First-principles data

Cu₄W₃NbTi₄ in P1̄, under 5 GPa
functional: HSE12s
density of states within about 0.4 eV of the Fermi energy: 0.513 states/eV per atom

AlSc₃ in P4/mmm, keeping the Pu₃Al lattice
functional: HSE
density of states within about 0.4 eV of the Fermi energy: 1.043 states/eV per atom

Pb₃GeSi₁₀ in R3m, keeping the Sn₃GeSi₁₀ lattice
functional: GGA-PBEsol
density of states within about 0.4 eV of the Fermi energy: 0.159 states/eV per atom

ordered Sr₀.₅Ca₀.₅Pt₃Al₂ in P6/mmm
functional: WC
remark: doubtful
density of states within about 0.4 eV of the Fermi energy: 0.267 states/eV per atom

AlMg₂SrGe in I4mm, keeping the SrMg₂SnGe lattice
functional: GGA-PBEsol
remark: doubtful: the average over energy may be far from the value at the Fermi level itself, and can even change the other way
density of states within about 0.4 eV of the Fermi energy: 0.357 states/eV per atom

Pt₉Pd₃Sc₂Mg₂ in I4/mmm
functional: BEEF-vdW
density of states within about 0.4 eV of the Fermi energy: 0.799 states/eV per atom

W₃Nb₂S₂Se₈ in P3m1
functional: LDA
density of states within about 0.4 eV of the Fermi energy: 0.463 states/eV per atom

Sn6TeSe in Pmm2, +1.6% biaxial strain in the (010) plane
functional: HSE
remark: doubtful
density of states within about 0.4 eV of the Fermi energy: 0.379 states/eV per atom

BaPb3 in R-3m
functional: GGA-PBEsol
density of states within about 0.4 eV of the Fermi energy: 0.489 states/eV per atom

Fe2InSi in P4/mmm, spins ferromagnetic
functional: r²SCAN
remark: doubtful: it relaxed to a cell whose proportions differ from the given one's by over 8%
density of states within about 0.4 eV of the Fermi energy: 0.583 states/eV per atom
spin polarization around the Fermi energy: -55.38 %
maximum site-projected spin moment: 2.045 Bohr magnetons

Mo₆ZrP₄ in P6̄m2, keeping the ZrFe₆P₄ lattice
functional: r²SCAN
density of states within about 0.4 eV of the Fermi energy: 0.617 states/eV per atom

Ti₂NaO₄ in Pnma
functional: PBEsol+SOC
density of states within about 0.4 eV of the Fermi energy: 0.510 states/eV per atom
maximum site-projected spin moment: 0.427 Bohr magnetons
maximum absolute local orbital moment: 0.009 Bohr magnetons

GeSi₃C₃Sn in P3m1, under uniaxial strain of -3% in the [0001] direction
functional: GGA-PBEsol
density of states within about 0.4 eV of the Fermi energy: 0.122 states/eV per atom
uniaxial stress (+ tensile, − compressive): -8.157 GPa

Ni₄Pt₂PdFe in P4̄m2
functional: PBEsol+SOC
density of states within about 0.4 eV of the Fermi energy: 1.226 states/eV per atom
maximum site-projected spin moment: 2.878 Bohr magnetons
maximum absolute local orbital moment: 0.093 Bohr magnetons

AlNi₁₂P₃ in P4/mmm
functional: vdW-DF-C09
density of states within about 0.4 eV of the Fermi energy: 0.753 states/eV per atom

Cu₄P₆N₁₂O in I4̄3m
functional: r2SCAN+D4
density of states within about 0.4 eV of the Fermi energy: 0.403 states/eV per atom
spin polarization around the Fermi energy: -72.84 %
maximum site-projected spin moment: 0.552 Bohr magnetons